Calculated properties

## O(2×1)/Mo(110) with threefold-hollow adsorption at θ_O = 0.5, surface Mo atom (bonded to 2 O and 10 Mo, and to Cl of the adsorbate; 1.1 Å below the adsorbate-free surface's top heavy atom; one of 2 alike) beside reacted Cl2 (split into 2 × Cl (on Mo)), adsorption density 0.89 nm⁻²
r2SCAN ΔSCF on r2SCAN+rVV10 geometries results
remark: other products may be lower
core-level Mo 3d5/2 binding energy (from the Fermi level, calibrated to one measured line): 228.34 eV
core-level Mo 3d5/2 binding-energy shift (relative to the substrate's own line): 0.45 eV
initial-state part of the Mo 3d5/2 shift (relative to the substrate's own line): 0.56 eV
final-state (screening) part of the Mo 3d5/2 shift (relative to the substrate's own line): -0.11 eV

## acetylacetonate release RuO(acac)* → RuO* + acac* on ruthenium (0001), acac: acetylacetonate
harmonic transition-state theory on optB88-vdW//rev-vdW-DF2 results
remark: the same calculation in rev-vdW-DF2 missed its lab check on barriers; close to its periodic image, so may depend on the cell's size; the barrier may be too low, as DFT didn't follow the whole path
log10 of the forward rate constant in s⁻¹ (200 °C): 5.3
log10 of the forward rate constant in s⁻¹ (300 °C): 6.6
log10 of the forward rate constant in s⁻¹ (400 °C): 7.6
log10 of the backward rate constant in s⁻¹ (300 °C, per site at unit coverages): 7.3

## beta-trisilicon tetranitride [P6$_{3}$/m, #176], P$_{\mathrm{Si}}$, net magnetization 1 μB (q = 0), 0 μB (q = -1), metastable geometry for q = 0
HISS results
remark: one charge is never the lowest (negative U); it has rearranged away from the named sites; this method missed its lab check
transition level above valence band (0/-1): 3.78 eV
transition level below conduction band (0/-1): 2.84 eV

## amorphous oxide with a metal composition of In:Ga:Zn = 5:1:3, O atom (bonded to 1 Ga and 2 Zn; 2.90 Å from the defect) at an O vacancy (charge 0; the missing O was bonded to 2 In and 2 Zn; nearest metals In at 1.4 Å, Zn at 1.8 Å, Zn at 2.6 Å, In at 2.6 Å and Zn at 3.1 Å)
r2SCAN results
remark: not checked against measurements; a learned potential made the glass; with the core hole its sign may differ
initial-state O 1s binding-energy shift (relative to its element's mean in the defect-free film): -0.38 eV
initial-state O 1s binding-energy shift (relative to the same atom without the defect): 0.24 eV

## single Mo adatom on 1L-MoTe$_{2}$
rev-vdW-DF2 results
remark: the same calculation in r2SCAN+rVV10 missed its lab check on barriers; the adatom is metastable, as it's lower once it enters or rearranges the surface; assumes that the spin changes freely along the path; functionals disagree on its spin
hopping diffusion barrier in the easiest direction: 0.274 eV

## wurtzite Al$_{0.75}$Sc$_{0.25}$N containing 8.33 at.% boron relative to total cations, (0001) layer biaxially strained by +3%, one Al$_{32}$Sc$_{12}$B$_{4}$N$_{48}$ quasirandom cell, no configurational averaging
r2SCAN+rVV10 results
mean Born effective charge of N (perpendicular to c): -2.68 e
mean Born effective charge of N (along c): -2.94 e

## bare copper(111), reaction CF3COOH → O2CCF3* + H*, simulation cell cross-section 0.88 nm²
rev-vdW-DF2//r2SCAN+rVV10 results
remark: not checked against measurements
reaction energy (from the separated reactants to the adsorbed products): -0.82 eV

## rutile GeO2 [P42/mnm], Zn on Ge's site, charge -2, atom: O with 2 Ge at 1.81 Å and 1 Zn at 2.00 Å, 2.0 Å from the defect
r2SCAN ΔSCF results
remark: such values missed their lab check
core-level O 1s binding-energy shift (relative to the perfect crystal): -1.53 eV
initial-state part of the O 1s shift (relative to the perfect crystal): -1.67 eV
final-state (screening) part of the O 1s shift (relative to the perfect crystal): 0.14 eV

## (2×1)-reconstructed Si(100) surface with one H per dimer atom, to which 2.5 HCl per nm² are then added, recoil ejection of Cl from the surface, outermost Cl coordinated to 1 Si of the surface, kicked straight out along the normal, lateral cell area 1.18 nm², 0 K
RPBE on r2SCAN geometries results
remark: the same calculation in r2SCAN missed its lab check on differences between elements' cohesive energies
frozen-atom removal energy (to take neutral Cl far away with every atom frozen): 4.25 eV

## gas-phase reaction V(NEtMe)4 → V(NHMe)(NEtMe)3 + C2H4
transition-state theory on PBE0-D3(BJ) results
remark: not checked against measurements
log10 of the high-pressure rate constant in s⁻¹ (200 °C): -16.2
log10 of the high-pressure rate constant in s⁻¹ (300 °C): -11.1
log10 of the high-pressure rate constant in s⁻¹ (400 °C): -7.4

## Ti$_{2}$AlC [P6$_{3}$/mmc, #194], O bound to the Ti vacancy, O adjacent to 3 Ti, after one Al hops from its regular site into the Ti vacancy
r2SCAN results
Bader charge of O: -1.25 e
Bader volume of O: 13.8 Å³

## wurtzite aluminium nitride [P6$_{3}$mc, #186], Mg$_{\mathrm{i}}$, direction-averaged, defect charge +2, carrier-phonon scattering not included
HSE06 (partly with r2SCAN force constants) + T-matrix and Boltzmann transport results
remark: the same calculation in r2SCAN missed its lab check on dopants that give free carriers; the defect's scattering is probably a little low
lattice thermal conductivity at 300 K (1e17 defects/cm³): 340 W/(m K)
lattice thermal conductivity at 300 K (1e18 defects/cm³): 335 W/(m K)
lattice thermal conductivity at 300 K (1e19 defects/cm³): 299 W/(m K)
lattice thermal conductivity at 300 K (1e20 defects/cm³): 183 W/(m K)
lattice thermal conductivity at 300 K (1e21 defects/cm³): 76.0 W/(m K)

## layered hexagonal Al$_{0.67}$Sc$_{0.33}$N alloyed with Lu (16.7% of the cation sublattice), flat layers imposed, unstressed, disorder represented by a single Al$_{24}$Sc$_{16}$Lu$_{8}$N$_{48}$ quasirandom cell
r2SCAN+rVV10 results
remark: not checked against measurements
lattice constant a: 3.520 Å
lattice constant c: 4.430 Å

## CaF2-type cobalt disilicide, interstitial H diffusion, path: the lowest for long-range travel
PBEsol results
remark: not checked against measurements
migration barrier: 0.30 eV
migration volume (positive if pressure raises the barrier): 1.2 Å³
slope of the migration barrier with tensile biaxial strain in the (001) plane (minimum over orientations): -82 meV/%
slope of the migration barrier with tensile biaxial strain in the (001) plane (maximum over orientations): 130 meV/%
slope of the migration barrier with tensile strain under uniaxial stress along [100] (minimum over orientations): -91 meV/%
slope of the migration barrier with tensile strain under uniaxial stress along [100] (maximum over orientations): 40 meV/%

## gas-phase ion-pair formation e⁻ + tBuF → tBu⁺ + F⁻ + e⁻, parent molecule: tert-butyl fluoride
ωB97M-V//ωB97X-D3(BJ) results
remark: not checked against measurements
thermochemical threshold energy at 0 K: 8.26 eV

## amorphous SiO$_{2}$ slab bearing 4.1 OH per square nanometer of surface, band of the Si-C stretch of CH3 bonded to Si (mixed with the motion of the slab's own bonds; one mode per cell) at the reacting site after the step O-H* + SiMe3Cl → O-SiMe3* + HCl, supercell cross-section 1.5 nm²
rev-vdW-DF2 results
remark: one small patch, and a learned potential made the glass; the product may have lower forms
mean length of the stretching bonds: 1.866 Å

## first intermediate in the aqueous cleavage of the Si-O bond of SiF3-OSi(OH)3 (a cluster model of SiO2) by water (helped by H2SO4), 3 further explicit waters, etchant at 1 mol/L, its parts already together, associative path; at this point: adduct
B3LYP-D4/C-PCM results
Si-O distance (bond to the leaving group): 1.618 Å

## elementary step CH$_{3}$NH* + * → CH$_{3}$* + NH* on Si-terminated Mo$_{3}$Si(110)
rev-vdW-DF2 results
C-N distance in the transition state (breaking bond): 1.97 Å
magnitude of the transition state's imaginary frequency (rigid slab): 565 cm-1
net Bader charge on the adsorbate in the transition state: -1.17 e
zero-point correction to the forward barrier: -0.20 eV

## free pair of neutral selenium and ruthenium atoms, for the lowest-energy unrestricted determinant found
scalar-relativistic r2SCAN results
remark: spin-contaminated, so the true ground state's may differ
net number of unpaired spins (0.3 Å apart): 2

## two-layer WSe$_{2}$/WSSe heterostack (bottom to top: WSe$_{2}$, then Se-W-S, on sites AbA BaB), bottom-up stacking notation, uppercase anions, strained into a commensurate 1×1 cell
optB86b-vdW results
remark: not checked against measurements
electrostatic potential step (vacuum above minus below): -715.9 mV
interlayer shear mode of rigid layers: 16.3 cm-1
interlayer breathing mode of rigid layers: 27.1 cm-1

## clean Al(110) surface after uptake of 13.3 F atoms/nm², reaction HF(g) → F(surface) + 1/2 H2(g), 0.90 nm^2 surface supercell
rev-vdW-DF2//r2SCAN+rVV10 results
remark: r2SCAN+rVV10 missed its lab check; a rebuilt layer, which a real surface needn't reach
mean reaction energy (from zero up to this coverage): -1.87 eV

## ruthenium monoaluminide [Pm$\bar{3}$m, #221], Mo substituting for Al at the (112) antiphase boundary, shift vector 1/2[11$\bar{1}$], laterally offset from the ideal fault structure
r2SCAN results
Bader charge of Mo (on the site nearest the fault plane): 0.29 e
distance from Mo to its nearest atom (on the site nearest the fault plane): 2.532 Å
Bader charge of Mo (far from the fault): 0.90 e
distance from Mo to its nearest atom (far from the fault): 2.587 Å
relaxation volume (far from the fault): 3.2 Å³

## organosilicate glass (SiCOH) with two methyl groups to three Si (modelled as Si27C18O45H54), one NO molecule, at one cell's bottleneck, centred 1.74 Å from the nearest atom of the undisturbed glass, closest contact O to H 2.51 Å
rev-vdW-DF2 on r2SCAN+rVV10 geometries results
remark: not checked against measurements; the glass is a bond-switching model; the search can miss sites where the gas takes an electron or reacts; what the saddle joins is unconfirmed; the top is approximate, as no saddle converged
barrier to permeation (highest point of the easiest path through the glass, relative to the free gas): -0.02 eV

## CH$_{3}$(ads) on W(110), cell cross-section 1.14 nm^2
r2SCAN+rVV10//rev-vdW-DF2 results
remark: lies above a mixture of thinner and denser layers in rev-vdW-DF2
mean adsorption energy per adsorbate (negative if bound) (11.4 per nm²): -1.78 eV

## reactant complex of the gas-phase reaction Si(CH3)3(N(CH3)2) + Si(NH2)(OSiH3)3 → Si(CH3)3(NHSi(OSiH3)3) + HN(CH3)2, singlet; second reactant: a molecular model of an amino group on oxide; surface modeled: silicon oxynitride
ωB97M-V//ωB97X-D3(BJ) results
remark: not checked against measurements
enthalpy at 298 K relative to the separated reactants: -32.0 kJ/mol

## Si dangling bond backed by three Si atoms near the interface of SiO$_{2}$ on Si$_{0.75}$Ge$_{0.25}$(001) under strain to Si, 0.8 Å into the Si0.75Ge0.25 from interface 2, total charge 0, reaction: Si-F + H2O → Si-OH + HF
r2SCAN + harmonic transition-state theory results
remark: one path at one site in one model; may include a change elsewhere in the stack; only H's modes are counted, with one too many at the saddle; no tunnelling; not checked against measurements
kinetic isotope effect on the forward rate, hydrogen over deuterium (at 125 °C): 1.3
kinetic isotope effect on the forward rate, hydrogen over deuterium (at 400 °C): 1.2
kinetic isotope effect on the reverse rate, hydrogen over deuterium (at 125 °C): 0.8
kinetic isotope effect on the reverse rate, hydrogen over deuterium (at 400 °C): 0.9

## H2S adsorbed on bare InAs(110), coverage 0.64 per nm², intact
RPBE-D3//r2SCAN+rVV10 results
remark: the same calculation in r2SCAN+rVV10 missed its lab check
adsorption energy (negative if bound): -0.65 eV

## reaction Mo((CH3)3CNH)(NH)* + H* → Mo(NH)* + (CH3)3CNH2* on Mo/N-terminated β-Mo2N(001)
harmonic transition-state theory on optB88-vdW//rev-vdW-DF2 results
remark: the same calculation in rev-vdW-DF2 missed its lab check on barriers; only an estimate, as no saddle converged
log10 of the forward rate constant in s⁻¹ (200 °C, per site at unit coverages): -10.8
log10 of the forward rate constant in s⁻¹ (300 °C, per site at unit coverages): -6.7
log10 of the forward rate constant in s⁻¹ (400 °C, per site at unit coverages): -3.7

## the 180° domain wall on (11-20) in wurtzite MgSe, the armchair inversion boundary, at -3% biaxial strain across the polar axis
r2SCAN+rVV10 results
remark: not checked against measurements; small changes of the gap are unreliable
calculated band gap (of a single domain, on the supercell's k-mesh): 3.36 eV
calculated band gap (with the walls, on the supercell's k-mesh): 3.42 eV
valence band edge relative to a single domain's: -0.02 eV
conduction band edge relative to a single domain's: 0.05 eV

## monoclinic (P21/c) Hf0.5Zr0.5O2 with Si on 6.25% of the cation sites, clamped to the polar phase's (111) plane at +2% biaxial strain, in its own lowest orientation, one quasi-random Hf15Zr15Si2O64 cell
r2SCAN+rVV10 results
mean Born effective charge of Si: 4.16 e
mean Born effective charge of Hf: 5.16 e
mean Born effective charge of Zr: 5.26 e
mean Born effective charge of O: -2.57 e

## the gas-phase dissociative electron attachment e⁻ + RhClBr2 → RhBr2⁻ + Cl
PBE0-D3(BJ)//ωB97X-D3(BJ) results
remark: not checked against measurements; a ground state's spin is unsure
thermochemical threshold energy at 0 K: -1.16 eV

## ZnInGaO4 [R3m], Nb on Ga's site, ordered model, charge +2, no free-carrier scattering, 1e20 defects/cm³, averaged over directions
HSE06 (partly with r2SCAN force constants) + T-matrix and Boltzmann transport results
remark: the same calculation in r2SCAN missed its lab check on dopants that give free carriers; the defect's scattering is probably a little low; the real, disordered material conducts heat much less well
lattice thermal conductivity at 300 K (free paths limited by boundaries to 20 nm): 5.24 W/(m K)
lattice thermal conductivity at 300 K (free paths limited by boundaries to 100 nm): 9.31 W/(m K)
lattice thermal conductivity at 300 K (free paths limited by boundaries to 1000 nm): 15.9 W/(m K)